Computed values

- tetragonal intermetallic Y2ScCu (space group P4mm): PET-OMat-S (machine-learned potential) minimum optical phonon frequency ω_min at the Γ point (imaginary modes negative) 91.28 cm^-1
- Ba3MgTe4 (space group Pm-3m): r²SCAN ρ 4.830 g/cm^3, average nearest-neighbour interatomic distance 3.439 Å, a-axis lattice constant 6.879 Å, average distance from Ba to its 6 nearest neighbors 3.439 Å, average distance from Mg to its 6 nearest neighbors 3.439 Å
- rhombohedral Ga3Al2P3Sb2 (space group R3m): HSE computed band gap 0.4 eV
- triclinic Po3SeS5 (space group P1): r2SCAN+D3(BJ) ρ 5.822 g/cm^3, average nearest-neighbour interatomic distance 2.352 Å, a-axis lattice constant 6.422 Å, unit cell dimension b 6.730 Å, unit-cell edge length c 6.929 Å, mean nearest-neighbor distance dNN(Se) 2.269 Å
- orthorhombic intermetallic In5Sn (space group Cmmm): GGA-PBEsol density of electronic states g(E) within roughly 0.2 eV on either side of the Fermi level 0.465 states/eV per atom, Drude plasma energy ħω_p averaged over directions 9.347 eV, product of resistivity and electron mean free path, averaged over directions 7.961 10⁻¹⁶ Ω m²
- tetragonal SrAu2Te2 (strontium gold telluride) (space group I4/mmm): DFT-LDA E_form -0.5 eV atom⁻¹
- tetragonal SnSi2Ge3 (space group I-4m2), [001] axis strained uniaxially by +1%: WC computed band gap 0.2 eV
- tetragonal BaPt2As (barium platinum arsenide) (space group I-42d), [110] axis strained uniaxially by -3%: HSE computed band gap 0.0 eV